Calculated properties

According to PW91, monoclinic ZrSe2 (P21/c) (remark: doubtful: it includes the strain energy of another functional's geometry) has an energy relative to the P42/nmc structure of -161.8 meV/atom.